DFT results

crystal & space group & theory & remark & compression modulus [GPa] \\
\hline
LaFe$_{2}$Si$_{2}$N & Cmmm & MACE-MPA-0 (machine-learned potential) & not the ground state; doubtful & 143 \\
CH4N2O & P4/nmm & SevenNet-0+D3(BJ) (machine-learned potential) & - & 22 \\
CoNi$_{7}$B$_{4}$ & Amm2 & SevenNet-0 (machine-learned potential) & - & 233 \\
Mg$_{6}$ZnGa$_{2}$ & P-62m & SevenNet-l3i5 (machine-learned potential) & - & 46 \\